Calculated properties

We ran LAK on r2SCAN geometries on a Ga atom (neighbours O at 1.84, 1.85, 1.89 and 2.03 Å; nearest metal In at 3.02 Å; 1.76 Å from the defect) at an O vacancy (charge +1; the missing O was bonded to 2 Ga and 1 Zn; nearest metals Ga at 1.8 Å, Ga at 1.8 Å, Zn at 2.2 Å, Ga at 3.2 Å and In at 3.4 Å) in InGaZnO4 (amorphous, low density, 5.24 g/cm³) (remark: a learned potential made the glass; this form is never the stable one in HSE06) and found that its spin-up minus spin-down s-electron count in the atomic PAW sphere is 0.027 electrons, its atomic p spin population (PAW sphere) is 0.036 electrons and its d-orbital spin population in the atom's PAW sphere is 0.011 electrons.